| compound | symmetry | system | method | closest He-N contact [Å] | shortest distance from He to any N site of the undistorted host lattice [Å] |
|---|---|---|---|---|---|
| WN | Pm-3m | interstitial He, most stable site, He next to 6 N | DFT (r2SCAN) | 2.10 | 2.05 |